compound	case	functional	remark	result
Ce-substituted Pca2₁ ZrO2, 6.25% of cation sites	(111) film at 0% biaxial strain, one quasi-random Zr30Ce2O64 cell, single domain, axis 1 the long one and 3 along the polarization as counted from fluorite	r2SCAN+rVV10	not checked against measurements	elastic stiffness constant C11 362 GPa; elastic stiffness constant C22 382 GPa; elastic stiffness constant C33 369 GPa; elastic stiffness constant C23 128 GPa; elastic stiffness constant C13 111 GPa; elastic stiffness constant C12 145 GPa
oxygen vacancy near the a-HfO2/a-InGaZnO4 interface	0.8 Å into the amorphous HfO2 from interface 1, at a site bonded to 1 Ga + 2 Hf + 1 Zn	HISS	one site in one model; one charge is only metastable; a nearby site is lower; a lower state of another sort isn't counted; includes a wider rearrangement of the stack; not converged with the cell's size; a lower structure may be missing; the same calculation in HSE06 missed its lab check	ε(+2/+1) − E_VBM, a-InGaZnO4 5.18 eV; ε(+2/0) − E_VBM, a-InGaZnO4 4.60 eV
reaction Si(OH)3-SiH3 + HF2⁻ (Si-Si cleavage, aqueous, Si cluster model)	3 further explicit waters, etchant at 1 mol/L, associative path	r2SCAN-D4/SMD//B3LYP-D4	this method missed its lab check	Δ‡G at 25 °C (greatest increase from the reactants or any preceding local minimum) 48.0 kJ/mol; common logarithm of the transition-state theory (TST) rate per bond per second in 1 molar etchant at 25 °C 4.4
imidazole adsorbed on hydroxylated monoclinic ZrO2(-111), with 4.5 bridging OH per nm²	coverage 0.75 per nm², intact	r2SCAN+rVV10	-	deformation energy of the surface 0.26 eV; adsorbate deformation energy 0.04 eV; interaction energy between the deformed adsorbate and the deformed surface -1.63 eV; non-local van der Waals contribution to the adsorption energy -0.31 eV
bare CoSi2(111), ending in a Si-Co-Si trilayer	F atom (in C4F5; bonded to C; one of 5 alike) of reacted hexafluorobutadiene (split into C4F5 (on Co and Si) and F (on Si)), coverage 0.91 per nm²	PBEsol ΔSCF on r2SCAN+rVV10 geometries	its lab check passed, but had no case like this; other products may be lower	BE(F 1s) relative to the Fermi edge with single-line experimental calibration 685.40 eV
[TiF2(H2O)4]2+ in water	octahedral, singlet	ωB97M-V/SMD//B3LYP-D4 with no outer waters	-	smallest WBI between Ti and a bonded F atom 0.94; max. WBI(Ti–F) 0.96; WBI_min(Ti–OH2) 0.38; max Wiberg BO for Ti–aqua bonds 0.47
isolated K⁰–Sr⁰ atom pair	lowest electronic state found, head-on collision, by centre-of-mass energy	scalar-relativistic MP2	not checked against measurements	apsis of the collision at 1000 eV 0.550 Å
dissociation of Al(CH3)3* into Al(CH3)2* and CH3* on the Al/Sc-terminated Al3Sc(111) surface precovered with 10.3 Sc atoms per nm²	1.16 nm² cell	rev-vdW-DF2	this method missed its lab check on clean surfaces' barriers; the barrier may be too high, as the path starts above the reactants' lowest state	TS energy vs. gas-phase reactant -2.07 eV; transition-state destabilization relative to the clean surface, both energies referenced to the gas (positive = less stable) -1.21 eV
gas-phase reaction Hf(CH3O)(MeCp)2(CH3) + cyclo[NHSiH2NHSiH2] → Hf(NHSiH2NHSiH2OCH3)(MeCp)2(CH3)	second reactant: a molecular model of a silazane ring of two Si; surface modeled: silicon nitride	ωB97X-D3(BJ)	-	Hirshfeld charge at the Hf center of the product 0.55 e; Hirshfeld charge q(Si) at the product's reaction site 0.41 e
aqueous conversion of Si(C2H4NO2)2(OH)2 and H2O into the Si(C2H4NO2)2(OH)3⁻ anion and H⁺	ligand, in any protonation state: glycinate	ωB97M-V/SMD//B3LYP-D4 with 12 explicit outer waters	this method missed its lab check; the method's mean absolute error on like measurements is 1.6 log units	pK_a at 25 °C 14.2; standard Gibbs free energy of reaction at 25 °C 81.0 kJ/mol
amorphous ternary oxide containing indium and zinc in a mole ratio of 1 to 3	O atom (neighbours Zn at 1.98 Å (which has 4 O), In at 2.12 Å (5 O), In at 2.13 Å (5 O), In at 2.31 Å (6 O)), defect-free, quenched sample 2, 1 eV broadening, energy scale calibrated to ZnO's measured peak	r2SCAN with a full core hole	not checked against measurements; a learned potential made the glass	absolute height of the 1st of 4 peaks in the oxygen K-edge absorption spectrum 0.86 Mb; O K-edge XAS peak cross-section (peak 2 of 4) 0.84 Mb; O K-edge XAS peak height (absolute cross section, 3rd of 4 peaks) 0.50 Mb; σ_peak (O K-edge, peak 4 of 4) 0.38 Mb
the CsCl-type NiAl(110) / 7 atomic planes of N-terminated rock-salt TaN(111) / CsCl-type NiAl(110) junction	listed from the bottom up, matched at 8:11:8 surface cells, strained by up to 2.4%, each crystal's close-packed rows turned from the last one's by 8° then 8°	LAK + Landauer transport	the same calculation in r2SCAN missed its lab check on sharp joins of pure metals; an idealized interface; a lower structure may exist	specific resistance 7.64 fΩ m²; average reflection probability R 88.7 %; area-normalized Landauer conductance 0.1161 ×10¹⁵ S/m²